HgZn3Se2Te2 in R3m (-1% uniaxial strain along [1-100]) was studied in Stillinger-Weber (force field), where its volume equals 26.5 A^3/atom.

TaNb2Cr2Mo in Cmmm, No. 65 was studied in CHGNet 0.3.0 (machine-learned potential), where its volume equals 15.8 A^3/atom.

Cd4SnTe5 in R3m, No. 160 was studied in MACE-MPA-0+D3(BJ) (machine-learned potential), where its volume equals 37.1 A^3/atom.

Within DFT-PBEsol, Ba2AlNbO6 in Fm-3m (at 6 GPa) is found to have a volume of 12.1 A^3/atom.